DFT-LDA predicts that the (11-20) surface of AlVC2 (space group R3m) (6.5 Å film) (remark: doubtful: it includes the strain energy of another functional's geometry) has a surface energy γ of 2.29 J/m2.
optB88-vdW gives orthorhombic PtPb4 (001) (space group Ccce) (13.4-Å-thick slab) a surface energy γ of 0.57 J/m2.
DFT (PBE) gives rhombohedral GaAlP2 (11-20) (space group R3m) (3.9-Å-thick slab) (remark: doubtful: it includes the strain energy of another functional's geometry) a surface energy γ of 0.69 J/m2.
DFT (PBE) predicts that orthorhombic WIrO4 (100) (space group Cmmm) (9.9-Å-thick slab) has a surface energy γ of 1.68 J/m2.
DFT-LDA predicts that trigonal AgInSn (11-20) (space group P3m1) (8.4-Å-thick slab) (remark: doubtful: it includes the strain energy of another functional's geometry) has a surface energy γ of 0.50 J/m2.
DFT (PBEsol) gives the (11-20) surface of KTiPBr (space group R3m) (3.8 Å film) a surface energy γ of 0.35 J/m2.
WC gives monoclinic Li4Mg (100) (space group C2/m) (13.7-Å-thick slab) (remark: doubtful: it includes the strain energy of another functional's geometry) a surface energy γ of 0.57 J/m2.
PET-MAD-S 1.6 (machine-learned potential) predicts that rhombohedral MgPb (10-10) (space group R-3m) (9.3-Å-thick slab) has a surface energy γ of 0.50 J/m2.
DFT (PBEsol) predicts that the (001) surface of rock-salt LaSb (space group Fm-3m) (9.8 Å film) has a surface energy γ of 0.58 J/m2.
DFT (PBEsol) gives monoclinic LiScTe4 (001) (space group P21/c) (10.4-Å-thick slab) a surface energy γ of 0.35 J/m2.
DFT (PBE) gives orthorhombic WMo2Si6 (001) (space group C222) (13.1-Å-thick slab) (remark: doubtful: it includes the strain energy of another functional's geometry) a surface energy γ of 1.93 J/m2.
PET-MAD-S 1.6 (machine-learned potential) predicts that monoclinic TaNbP2 (010) (space group Pc) (9.4-Å-thick slab) has a surface energy γ of 2.29 J/m2.
DFT (PBEsol) gives orthorhombic Ga5NP3As (100) (space group Imm2) (7.5-Å-thick slab) a surface energy γ of 0.78 J/m2.
WC gives the (10-11) surface of Al (space group R-3m) (17.5 Å film) (remark: doubtful: it includes the strain energy of another functional's geometry) a surface energy γ of 0.74 J/m2. Experimentally, Al (fcc, Fm-3m) has a mean surface energy of 1.14 J/m².
PET-OMAD-S (machine-learned potential) gives fluorite-type platinum dialuminide (111) (6.8-Å-thick slab) a surface energy γ of 1.20 J/m2.
DFT (PBE) predicts that monoclinic Be3ZnSTeSe2 (010) (space group Cm) (7.6-Å-thick slab) has a surface energy γ of 0.47 J/m2.
DFT (PBE) predicts that B2 MgY (110) (space group Pm-3m) (13.4-Å-thick slab) has a surface energy γ of 0.96 J/m2.
SevenNet-0+D3(BJ) (machine-learned potential) predicts that thortveitite-type magnesium diarsenate (110) (space group C2/m) (10.2-Å-thick slab) has a surface energy γ of 0.72 J/m2.
DFT (PBEsol) gives orthorhombic perovskite barium zirconium trisulfide (100) (10.6-Å-thick slab) a surface energy γ of 0.61 J/m2.
DFT (PBE) gives 2H-copper scandium oxide (11-20) (6.5-Å-thick slab) a surface energy γ of 0.91 J/m2.
DFT (PBE) predicts that the (11-20) surface of In3Al2As4Sb (space group R3m) (4.3 Å film) has a surface energy γ of 0.36 J/m2.
DFT (PBEsol) predicts that the (11-20) surface of CdZnO2 (space group R3m) (8.4 Å film) has a surface energy γ of 0.74 J/m2.
PET-OMat-S (machine-learned potential) gives CrB-type strontium monosilicide (100) (9.6-Å-thick slab) a surface energy γ of 0.72 J/m2.
r2SCAN meta-GGA predicts that tetragonal Ti2VN3 (001) (space group I4/mmm) (6.3-Å-thick slab) has a surface energy γ of 1.21 J/m2.